Calculated properties

CoCl2(10-14), ligand transfer Cl* + H(Me2amd) → Me2amd* + HCl (Me2amd = N,N'-dimethylacetamidinate), which hands Me2amd to a top Co atom (originally bonded to 5 Cl), 1.49 nm² cell; RPBE//r2SCAN+rVV10 (remark: not checked against measurements); adsorption energy of the reactant in the initial state, negative when bound -0.46 eV; energy change from the separated reactants to the products as adsorbed, desorption not included 1.29 eV; energy of reaction from isolated reactants to desorbed products, with the surface in its most stable structure found 0.75 eV
gaseous MoF5(OH), name: pentafluoro(hydroxo)molybdenum; binary-encounter-Bethe (BEB) theory on G0W0 levels//ωB97X-D3(BJ) (remark: not checked against measurements); total EI cross section (15 eV) 0.0714 Å²; total EI cross section (20 eV) 1.70 Å²; total EI cross section (30 eV) 5.31 Å²; total EI cross section (50 eV) 9.21 Å²; total EI cross section (70 eV) 10.9 Å²; total EI cross section (100 eV) 11.8 Å²
H interstitial near the interface between Al2O3 and In-terminated InP(001), 0.7 Å into the amorphous Al2O3 from interface 2, the lower cation-terminated (001) face of InP against Al2O3, bonded to 1 O at charge +1, bonded to 1 In at charge -1; TASK (remark: one site in one model; one charge is only metastable; includes a wider rearrangement of the stack; the H stays a proton, with its electrons on the stack's own atoms; its depth differs with its charge; the same calculation in HSE06 missed its lab check); +1/0 trap level above the InP valence band edge 2.07 eV
Ti(CH3)Cl3 adsorbed on Al-terminated Al3Ti(110) precovered with 10.7 C per nm², 1.4 nm² cell; optB88-vdW//rev-vdW-DF2 (remark: the same calculation in rev-vdW-DF2 missed its lab check on clean surfaces; the surface itself rearranges; the layer rearranges into a lower form than its reference; an adsorbed state may be short-lived; it may split as it lands; may include a further rebuilding of the surface); adsorption energy E_ads (negative = bound) -3.99 eV; adsorption energy difference from the bare surface (positive if weaker) -1.74 eV